1. Ca3Ag2Au2 (space group Cmmm): r2SCAN hyperbolic window width 0.00 eV, ⟨ε_2^inter⟩ (800–2500 nm) 24